According to ωB97X-D3(BJ), gaseous InMe(hfac) (name: (hexafluoroacetylacetonato)(methyl)indium) has a ZPVE of 2.789 eV.